DFT results

At the DFT-r2SCAN level, Ag2Mg2TeO6 (C2/m) shows a mean phonon frequency (Ag) of 107 cm-1, a mean phonon frequency (Mg) of 327 cm-1, a mean phonon frequency (Te) of 257 cm-1 and a mean phonon frequency (O) of 470 cm-1.

At the r2SCAN+rVV10 level, Na3BaSr2Sb3 (Amm2) shows a mean phonon frequency (Na) of 158 cm-1, a mean phonon frequency (Ba) of 79 cm-1, a mean phonon frequency (Sr) of 96 cm-1 and a mean phonon frequency (Sb) of 90 cm-1.

At the r2SCAN+rVV10 level, TlGdS2 (R-3m) shows a mean phonon frequency (Tl) of 44 cm-1, a mean phonon frequency (Gd) of 108 cm-1 and a mean phonon frequency (S) of 208 cm-1.

According to r2SCAN+rVV10, Ba4In2Te2S5 (P4/mbm) has a mean phonon frequency (Ba) of 85 cm-1, a mean phonon frequency (In) of 127 cm-1, a mean phonon frequency (Te) of 96 cm-1 and a mean phonon frequency (S) of 200 cm-1.